Computed values

Compound & Case & Functional & Remark & Result \\
\hline
IrO2/o-Hf0.5Zr0.5O2/IrO2 stack in short circuit ((001)-oriented Pca2_1 film, O-terminated (100) electrodes) & 10 cation planes thick, ordered alloy, rutile IrO2 strained to fit the film, abrupt single-domain model, polarization counted from cubic fluorite & RPBE on r2SCAN+rVV10 geometries & the same calculation in r2SCAN+rVV10 missed its lab check; includes any change in the interface's bonding & change in the electron barrier on polarization switching (pointing away from the electrode minus toward it) 1.90 eV \\
amorphous ternary oxide containing indium and zinc in a mole ratio of 1 to 3 & O atom (of a hydroxyl; neighbours Zn at 1.99 Å (which has 4 O), Zn at 1.99 Å (4 O), Zn at 1.99 Å (4 O); H at 1.033 Å; 1.03 Å from the defect) at interstitial H (charge +1; as a hydroxyl; nearest metals Zn at 2.4 Å, Zn at 2.4 Å, Zn at 2.5 Å, Zn at 2.5 Å and In at 3.0 Å) & r2SCAN & such values missed their lab check; a learned potential made the glass; includes a lasting rearrangement of the glass; the sign means little, as η is near 1 & quadrupole coupling C_Q of ¹⁷O 2.45 MHz; field-gradient asymmetry η 0.86 \\
the product complex of the gas-phase protolysis Sc(Me-amd)3 + HCl → Sc(Me-amd)2Cl + HMe-amd & singlet; HMe-amd: N,N'-dimethylacetamidine, Me-amd: N,N'-dimethylacetamidinate & PBE0-D3(BJ)//ωB97X-D3(BJ) & not checked against measurements & enthalpy at 298 K relative to the separated reactants -151.8 kJ/mol \\
W at a Ni site of the [001] Σ5 (210) symmetric tilt grain boundary in C1 (CaF2-type) NiSi2 & areal solute density 1/1.30 nm⁻² & r2SCAN & not checked against measurements & segregation energy from a substitutional site in bulk NiSi2 (negative if bound) (most stable site) -1.72 eV \\